Simulation summary

Ca₂Ge₃O₈ (space group C2/m, #12), start: r²SCAN | G0W0@r2SCAN | minimum over k of Ec(k) − Ev(k) in r2SCAN-based G0W0 6.30 eV | difference between the direct and fundamental band gaps (G0W0 from r2SCAN) 0.34 eV
Na₂BeB₂O₅ (space group C2/c, #15), start: r²SCAN | G0W0@r2SCAN | minimum over k of Ec(k) − Ev(k) in r2SCAN-based G0W0 8.59 eV | difference between the direct and fundamental band gaps (G0W0 from r2SCAN) 0.04 eV